{"formula": "unsupported (111) nanosheet comprising 4 cationic layers of orthorhombic Pbcn-Hf0.5Zr0.5O2", "case": "Miller indices referred to a 4.9 × 5.7 × 5.2 Å cell, alternating Hf and Zr planes, clean surface", "xc": "r2SCAN+rVV10", "remark": "not checked against measurements; it may have no barrier to the lower form; only metastable; the k-mesh can miss a band edge", "higher of the two faces' vacuum levels minus the valence band edge energy [eV]": 7.04, "E_vac − E_VBM at the surface with the lower E_vac [eV]": 6.92, "electron affinity χ on the side with the higher vacuum level [eV]": 2.74, "depth of the conduction band minimum below the lower of the two surface vacuum levels [eV]": 2.62, "theoretical energy band gap (counting any surface states) [eV]": 4.3}
{"formula": "M-phase (P21/c) HfO2 (010) film with 6 layers of metal ions and vacuum on both sides", "case": "both in-plane lattice parameters strained by -3%, bare faces", "xc": "HSE06 on r2SCAN+rVV10 geometries", "remark": "this method missed its lab check; the k-mesh can miss a band edge", "ionisation energy I from bulk E_v (mean of top and bottom faces) [eV]": 9.24}
{"formula": "free-standing (110) slab of tetragonal (P42/nmc) ZrO2 with 6 cation layers", "case": "indexed with a = 3.6 Å, b = 3.6 Å, c = 5.2 Å, 2 × (O → 2 F) per 26 Å² surface cell on each side", "xc": "one-shot HSE06 on r2SCAN+rVV10 orbitals and geometries", "remark": "not checked against measurements; it may have no barrier to the lower form; only metastable; the k-mesh can miss a band edge", "higher of the two faces' vacuum levels minus the valence band edge energy [eV]": 8.82, "E_vac − E_VBM at the surface with the lower E_vac [eV]": 8.70, "electron affinity χ on the side with the higher vacuum level [eV]": 2.95, "depth of the conduction band minimum below the lower of the two surface vacuum levels [eV]": 2.83, "theoretical energy band gap (counting any surface states) [eV]": 5.9}